amorphous SiOₓ with x = 1.75 (modelled as Si40O70), reaction Si-Si + HCl → Si-Cl + H-Si of one molecule with one Si-Si bond, at the bond with the lowest transition state found | r2SCAN+rVV10 (remark: barely checked against measurements; the glass is a bond-switching model; probably about 0.2 eV too low, to judge by coupled cluster on molecules) | activation energy relative to the molecule's lowest-energy state next to the bond 1.41 eV
amorphous In-Zn-O with In:Zn = 5:1, H atom (neighbours In at 1.78 Å (which has 4 O), In at 2.29 Å (5 O); nearest O at 2.65 and 2.81 Å) at an O vacancy holding two H (charge +2; as one H on metal and a hydroxyl; the missing O was bonded to 3 In; nearest metals In at 2.0 Å, In at 2.3 Å, In at 2.7 Å, Zn at 2.8 Å and In at 3.5 Å) | LAK on r2SCAN geometries (remark: such values missed their lab check, which had only other elements; a learned potential made the glass) | ²H quadrupolar coupling constant (C_Q) 0.057 MHz | asymmetry ηQ of the quadrupole coupling tensor 0.22
argutite (germanium(IV) oxide), O vacancy (V_O), net spin 1 μB at charge +1 and 0 μB at charge 0 | DD-r2SCAN + one-dimensional multiphonon theory with HSE06 coupling (remark: one charge is never the lowest (negative U); other routes probably dominate; depends on where the coupling is taken; such values missed their lab check badly, and real capture can be far faster) | σp (direct multiphonon, 300 K, q = 0) 2.5e-24 cm²
Ir(C₂H₄)₂(2,4-pentanedionate) adsorbed on Ir(111) with a precoverage of 5.0 C₂H₅ per nm², 1.61 nm² cell, acac: acetylacetonate | RPBE//rev-vdW-DF2 (remark: the same calculation in rev-vdW-DF2 missed its lab check on clean surfaces; it may split as it lands; it binds differently on the clean surface) | adsorption energy relative to that on the clean surface (positive = destabilized) 0.14 eV
gallium mononitride, Sc-F pair (Sc_Ga–Fᵢ), charge 0, spin 1/2, about Cs symmetry, nucleus: Ga with 4 N at 1.89 to 1.96 Å, 1.89 Å from the atom with the most spin | r2SCAN on HSE06 geometries (remark: this charge is never the stable one; the isotropic part lacks core polarization; in a test radical the isotropic part was over 25% off the all-electron value) | isotropic hyperfine parameter a(⁶⁹Ga) -105 MHz | axial hyperfine coupling constant b of ⁶⁹Ga (with A∥ = a + 2b) 2.30 MHz
CuAu-I ordered In₀.₅Ga₀.₅As (space group P4̄m2), substitutional Ru impurity at the Ga site (Ru_Ga), net spin 0 μB at charge +1 and 1 μB at charge 0 | DD-r2SCAN | (+/0) charge transition level above the VBM 0.49 eV | (+/0) charge transition level below the CBM 0.16 eV
Ru(0001), with a quarter layer of O in hcp hollows (2×2), band of the skeletal bend at N bonded to two C and two Ru (mixed with the symmetric Ru-N stretch of N bonded to two C and two Ru; the higher in wavenumber of 2 such; one mode per cell) at the reacting site after the step Hf(NMe2)4 → Hf(NMe2)3* + NMe2*, 1.0 nm² cell | r2SCAN+rVV10 (remark: not checked against measurements; the product may have lower forms) | IR intensity per cell from the dynamic dipole normal to the surface 0.3 km/mol
4H-SiC (space group P63mc), Sc on Si's site next to interstitial F, 4H polytype, charge +1, spin 1/2, on the quasi-cubic site of Si, about Cs symmetry, nucleus: C with 3 Si at 1.82 to 1.85 Å and 1 Sc at 2.06 Å, 3.69 Å from the atom with the most spin, mean of 2 alike | DD-PBE0 on HSE06 geometries | ¹³C isotropic hyperfine parameter a_iso 2.15 MHz | ¹³C anisotropic hyperfine parameter b (A∥ = a + 2b) 3.93 MHz | site spin magnetisation (Voronoi-cell integration) 0.036 electrons
V_O + F near the interface of m-HfO₂(001) on amorphous SiO₂, 6.2 Å into the amorphous SiO2 from interface 1 | hybrid DFT (HSE06) (remark: one site in one model; not checked against measurements) | Eb(F) at constant q = +1 (vs. free F atom, Eb > 0 means bound) 6.78 eV | Eb(F) at constant q = 0 (vs. free F atom, Eb > 0 means bound) 3.32 eV | binding energy (positive if bound) relative to a free F atom (Fermi level at the CBM of monoclinic HfO2) 4.72 eV
OH-terminated α-cristobalite SiO₂(101) with 4.9 OH nm⁻² as single silanols, reaction O-WF5* + HCOOH → O-WF4(O2CH)* + HF (co-reactant's ligand exchange; following O-H* + WF6 → O-WF5* + HF; the grafted W is bonded to one O of the surface), 1.63 nm² cell | transition-state theory on rev-vdW-DF2//r2SCAN+rVV10 (remark: r2SCAN+rVV10 missed its lab check on barriers; a higher saddle may lie on the way; the products lie above the transition state) | log10 of the reaction rate per free site (s⁻¹) from the gas phase at 1 Torr and 100 °C -4.1 | log10 of the reaction rate per free site (s⁻¹) from the gas phase at 1 Torr and 200 °C -3.2 | log10 of the reaction rate per free site (s⁻¹) from the gas phase at 1 Torr and 300 °C -2.5 | log10 of the reaction rate per free site (s⁻¹) from the gas phase at 1 Torr and 400 °C -2.0 | log10 surface reaction rate constant (s⁻¹, from the adsorbed state, 100 °C) -2.4 | log10 surface reaction rate constant (s⁻¹, from the adsorbed state, 200 °C) 0.6
layered hexagonal GaN alloyed with Mg and Ti (8.33% and 8.33% of the cation sublattice, respectively), flat layers imposed, clamped to the wurtzite phase's (0001) plane at 0% biaxial strain, one quasi-random Ga40Mg4Ti4N48 cell | DFT (LDA) (remark: not checked against measurements) | lattice constant a 3.179 Å | c-axis length 4.859 Å
additional S atom in a-TiSi, mean over cells, most stable site half filled in equilibrium with ideal triplet S2 gas | DFT (r2SCAN) (remark: not checked against measurements; a site's energy may be too low, if the glass itself settled; a most stable site has a host atom moved to another place, and a lower one may have been missed; a learned potential made the glass) | log₁₀(p/bar) of the gas at 25 °C -63.8 | log₁₀(p/bar) of the gas at 100 °C -49.0 | log₁₀(p/bar) of the gas at 400 °C -22.8
gallium monoarsenide, substitutional Au impurity at the Ga site (Au_Ga), neutral, 2 unpaired electrons | r2SCAN + T-matrix (remark: not checked against measurements; leaves out scattering by the defect's spin or reorientation; rough, as its electronic state depends on the k-points; sensitive to a small gap between the defect's levels) | frequency of the lowest phonon-scattering resonance, sharp or broad, determined from scattering phase shifts 1.3 THz
interstitial O in the HfO₂/Si(001) interface region, 0.6 Å into the Si from interface 2, the lower (001) face of Si against HfO2, bonded to 2 Si at charge +2, bonded to 2 Si at charge 0 | HISS (remark: one site in one model; the same calculation in HSE06 missed its lab check) | defect level (+2/0) above EV of silicon 0.56 eV
interstitial C near the interface of nitrided SiO2 on 4H-SiC(11-20), 0.9 Å into the amorphous SiO2 from interface 2, bonded to 1 N at charge +2, bonded to 1 H + 1 O + 2 Si at charge -2 | TASK (remark: one site in one model; the defect moves or rebonds away from this site; the same calculation in HSE06 missed its lab check) | spacing of the (q/q−1) and (q+1/q) charge transition levels, U_eff = ε(q/q−1) − ε(q+1/q), at q = 0 2.37 eV
rhombohedral perovskite lanthanum aluminium oxide, interstitial Zn atom (Znᵢ), in the lowest form on its migration path | hybrid DFT (HSE06) (remark: rough, as the host's stress is far from linear; not checked against measurements) | charge-state +2 relaxation volume, Fermi level pinned to the valence band edge 17.8 Å^3 | Ω_rel for q = +2 with EF at the conduction-band minimum 14.9 Å^3